- bare Co(0001) surface, surface Co atom (bonded to 9 Co, and to Zn of the adsorbate; level with the adsorbate-free surface's top heavy atom; one of 3 alike) beside reacted ZnMe2 (split into CH3Zn (on Co) and CH3 (on Co)), coverage 1.19 per nm²: PBEsol ΔSCF on r2SCAN+rVV10 geometries (remark: its lab check passed, but had no case like this; other products may be lower; about the mean of a spin-split line) Co 2p3/2 BE shift from the substrate signal -0.13 eV